Simulation summary

CuBa2O2Cl2 [I4/mmm]; r²SCAN+rVV10; bulk modulus 64 GPa
FeNi4S4 [I-42m]; r2SCAN meta-GGA; bulk modulus 95 GPa
B2 ZnLu, (110) slab; RPBE; adsorption energy of whole N2 in RPBE -0.44 eV
WSiO5 [Pnma]; HSE06 hybrid DFT; theoretical band gap 3.30 eV